DFT results

formula; theory; remark; thermodynamic threshold (T = 0 K) [eV]
ion-pair production in the gas phase (e + Ta(SH)4 → Ta(SH)3⁺ + SH⁻ + e); r2SCAN-D4//ωB97X-D3(BJ); not checked against measurements; 8.50
dissociative attachment of a free electron to ZnFI (gas phase, products ZnF⁻ and I); ωB97M-V//ωB97X-D3(BJ); not checked against measurements; 1.22